- PrRh3C (Pm-3m): r2SCAN volume 15 Å³/atom